Simulation summary

[HSE06 hybrid DFT] monoclinic Ca2MgRuO6 [C2/m], neutral Ru vacancy defect (Vac_Ru), 40-atom cell (remark: doubtful: the average over energy may be far from the value at the Fermi level itself, and can even change the other way): mean density of states in a window of roughly ±0.4 eV centred on E_F = 0.084 states/eV per atom
[DFT (PBEsol)] tetragonal MgTi2Sn [P4/mmm], Pb substituting for Mg (Pb_Mg), 1 in 8: mean density of states in a window of roughly ±0.4 eV centred on E_F = 0.976 states/eV per atom
[r2SCAN+rVV10] hexagonal Ti10Ga3As3 [P-62m]: mean density of states in a window of roughly ±0.4 eV centred on E_F = 0.680 states/eV per atom
[DFT-LDA] MgPt6Pd [Fm-3m]: mean density of states in a window of roughly ±0.4 eV centred on E_F = 1.010 states/eV per atom
[r2SCAN meta-GGA] ZrTaSi [P4/nmm], neutral Zr vacancy, 24-atom cell: mean density of states in a window of roughly ±0.4 eV centred on E_F = 0.545 states/eV per atom
[DFT (PBEsol)] tetragonal MnCo2Al [P4/mmm], neutral Co antisite on the Al site (Co_Al), 32-atom cell: mean density of states in a window of roughly ±0.4 eV centred on E_F = 0.647 states/eV per atom, spin polarization P close to the Fermi level = 34.94 %, total spin magnetic moment of the cell = 37.11 Bohr magnetons, max. atomic spin moment m_s = 2.700 Bohr magnetons
[DFT (PBEsol)] rhombohedral Mg3Ni5O8 [R-3m], Cu substituting for Ni (Cu_Ni) (site 1 of 3), 1 in 10 (remark: not the ground state; doubtful: the moment doesn't fit the electron count, so bands are partly filled on this k-mesh): mean density of states in a window of roughly ±0.4 eV centred on E_F = 0.210 states/eV per atom, spin polarization P close to the Fermi level = -14.35 %, total spin magnetic moment of the cell = 16.34 Bohr magnetons, max. atomic spin moment m_s = 1.564 Bohr magnetons
[DFT (PBEsol)] tetragonal BaLaNiRuO6 [I-4], Fe substituting for Ru (Fe_Ru), 1 in 4 (remark: doubtful: the moment doesn't fit the electron count, so bands are partly filled on this k-mesh): mean density of states in a window of roughly ±0.4 eV centred on E_F = 0.379 states/eV per atom, spin polarization P close to the Fermi level = 2.97 %, total spin magnetic moment of the cell = 19.4 Bohr magnetons, max. atomic spin moment m_s = 2.506 Bohr magnetons
[HSE06 hybrid DFT] Sn2GeSi9 [P3m1]: mean density of states in a window of roughly ±0.4 eV centred on E_F = 0.057 states/eV per atom
[HSE06 hybrid DFT] orthorhombic Nb3As2P [Imm2], neutral As antisite on the P site (As_P), 36-atom cell: mean density of states in a window of roughly ±0.4 eV centred on E_F = 0.173 states/eV per atom
[r2SCAN meta-GGA] monoclinic WP4 [C2/c], Te substituting for P (Te_P) (next to 2 P and 2 W), 1 in 24: mean density of states in a window of roughly ±0.4 eV centred on E_F = 0.193 states/eV per atom
[HSE06 hybrid DFT] ScNi4Au [F-43m], neutral Au-on-Ni antisite, 24-atom cell: mean density of states in a window of roughly ±0.4 eV centred on E_F = 0.464 states/eV per atom
[DFT (PBEsol)] tetragonal Ti2Pd2Ni2InAl [P-4m2], neutral Ni antisite on the In site (Ni_In), 32-atom cell (remark: doubtful: the average over energy may be far from the value at the Fermi level itself, and can even change the other way): mean density of states in a window of roughly ±0.4 eV centred on E_F = 0.792 states/eV per atom
[MS1] beta-Nb2C: mean density of states in a window of roughly ±0.4 eV centred on E_F = 0.451 states/eV per atom
[DFT (PBEsol)] rhombohedral Ba3SrPt [R-3m], La substituting for Sr (La_Sr), 1 in 7 (remark: doubtful): mean density of states in a window of roughly ±0.4 eV centred on E_F = 0.969 states/eV per atom
[optB86b-vdW] tetragonal RuZn4 [I4/m]: mean density of states in a window of roughly ±0.4 eV centred on E_F = 0.384 states/eV per atom
[DFT (PBEsol)] MgSc6Ir5 [C2/m]: mean density of states in a window of roughly ±0.4 eV centred on E_F = 0.367 states/eV per atom
[DFT (PBEsol)] monoclinic TiRu6Si5 [C2/m], neutral Ru vacancy defect (Vac_Ru) (next to 6 Ru, 7 Si and 1 Ti), 36-atom cell: mean density of states in a window of roughly ±0.4 eV centred on E_F = 0.221 states/eV per atom
[r2SCAN+rVV10] RuNiGaAl [Pmmm], neutral Ru-on-Ni antisite, 32-atom cell: mean density of states in a window of roughly ±0.4 eV centred on E_F = 0.239 states/eV per atom
[HSE06 hybrid DFT] hexagonal Mn5Si3 [P63/mcm], Co substituting for Mn (Co_Mn) (15-fold site), 1 in 20: mean density of states in a window of roughly ±0.4 eV centred on E_F = 0.310 states/eV per atom, spin polarization P close to the Fermi level = -37.06 %, max. atomic spin moment m_s = 3.813 Bohr magnetons
[vdW-DF3-opt2] tetragonal LaTiAlGe2 [I-4m2]: mean density of states in a window of roughly ±0.4 eV centred on E_F = 0.777 states/eV per atom
[HSE06 hybrid DFT] ScS [P63/mmc], W substituting for Sc, 1 in 16: mean density of states in a window of roughly ±0.4 eV centred on E_F = 0.352 states/eV per atom
[DFT (PBEsol)] tetragonal W2GaSi3 [P4mm]: mean density of states in a window of roughly ±0.4 eV centred on E_F = 0.316 states/eV per atom
[HSE06 hybrid DFT] tetragonal Au2Cu2Sn [I4mm], neutral Cu antisite on the Au site (Cu_Au) (10-fold site), 25-atom cell: mean density of states in a window of roughly ±0.4 eV centred on E_F = 0.248 states/eV per atom